Within DFT-PBEsol, NbTa₂ (Fd3̄m) (using the ZrTa₂ cell parameters) is found to have a resistivity at 300 K of 86.2 μΩ cm. Pd (Fm-3m) (-0.75% biaxial strain in the (111) plane) was studied in DFT-r2SCAN, where its resistivity at 300 K equals 9.1 μΩ cm. In experiments on unstrained Pd (Fm-3m), the resistivity is 11 μΩ cm (bulk). Mg4RhNi (I422) was studied in DFT-PBEsol, where its resistivity at 300 K equals 7.5 μΩ cm. HfNi₂P₂ (P3̄m1) was studied in DFT-r2SCAN, where its resistivity at 300 K equals 21.9 μΩ cm. Within DFT-r2SCAN, Ru₂IrNi (Pmm2) is found to have a resistivity at 300 K of 17.1 μΩ cm. Within DFT-PBEsol, BaCuZn2 (R3m) is found to have a resistivity at 300 K of 30.9 μΩ cm. Within DFT-PBEsol, NbNi (P2₁/m) (using the MoNi cell parameters) is found to have a resistivity at 300 K of 20.6 μΩ cm. Experimentally, unstrained NbNi (amorphous) has a resistivity of 195 μΩ cm (metallic glass). Within DFT-r2SCAN, ordered W₂.₅Mo₀.₅Si (P4̄m2) is found to have a resistivity at 300 K of 14.0 μΩ cm. Within DFT-PBEsol, Mg₃PdZn₂ (P4/mmm) is found to have a resistivity at 300 K of 7.9 μΩ cm. Ti₂ZnSn (P4/mmm) was studied in DFT-PBEsol, where its resistivity at 300 K equals 40.7 μΩ cm. Within DFT-r2SCAN, WMo₂ (Cmmm) is found to have a resistivity at 300 K of 6.4 μΩ cm. NiAs-type PtSn (P63/mmc) was studied in DFT-PBEsol, where its resistivity at 300 K equals 7.6 μΩ cm. Within DFT-r2SCAN, WPtCu (P6̄m2) (remark: doubtful: the k-mesh, or the interpolation on it, may be too coarse) is found to have a resistivity at 300 K of 18.5 μΩ cm. Within DFT-PBEsol, La3RhAl3Sn2 (P-62m) is found to have a resistivity at 300 K of 48.7 μΩ cm. Hf₂NbAg (P4/mmm) was studied in DFT-r2SCAN, where its resistivity at 300 K equals 31.7 μΩ cm. ordered ScTe₀.₅S₀.₅ (P6₃/mmc) (-1.2% (0001) biaxial strain) was studied in DFT-r2SCAN, where its resistivity at 300 K equals 32.7 μΩ cm. La₂CuAl₇ (P4mm) was studied in DFT-r2SCAN, where its resistivity at 300 K equals 34.6 μΩ cm. Ti₃Ge (Cmcm) was studied in DFT-r2SCAN, where its resistivity at 300 K equals 54.6 μΩ cm. Within DFT-r2SCAN, BaPdSnSi₂ (I4mm) is found to have a resistivity at 300 K of 19.7 μΩ cm. Within DFT-PBEsol, ordered Ba₂Sb₀.₅P₀.₅ (P4/mmm) (using the Ba₄AsP cell parameters) is found to have a resistivity at 300 K of 80.0 μΩ cm. NiGaSn (F4̄3m) was studied in DFT-PBEsol, where its resistivity at 300 K equals 7.4 μΩ cm. W₂Ru₃Pt₃ (P6̄m2) was studied in DFT-PBEsol, where its resistivity at 300 K equals 22.5 μΩ cm. Within DFT-PBEsol, Ge3C (R3m) is found to have a resistivity at 300 K of 57.5 μΩ cm. Within DFT-r2SCAN, LaYPtPd (Amm2) is found to have a resistivity at 300 K of 20.9 μΩ cm. Within DFT-r2SCAN, CaLaAuZn (F4̄3m) is found to have a resistivity at 300 K of 34.3 μΩ cm. Nb₇V (I4/mmm) was studied in DFT-PBEsol, where its resistivity at 300 K equals 26.8 μΩ cm. Within DFT-PBEsol, SrAg5Ga (I-4m2) is found to have a resistivity at 300 K of 20.0 μΩ cm. Sc₄HfAg (P4/mmm) was studied in DFT-PBEsol, where its resistivity at 300 K equals 91.7 μΩ cm. Within DFT-PBEsol, SrYPt₂ (Amm2) is found to have a resistivity at 300 K of 15.9 μΩ cm. V₅W₄ (P3̄m1) was studied in DFT-r2SCAN, where its resistivity at 300 K equals 12.4 μΩ cm. Within DFT-PBEsol, Sc₂HfSnC (P4/mmm) is found to have a resistivity at 300 K of 29.9 μΩ cm. TiTa3C2P2 (P3m1) was studied in DFT-PBEsol, where its resistivity at 300 K equals 14.0 μΩ cm.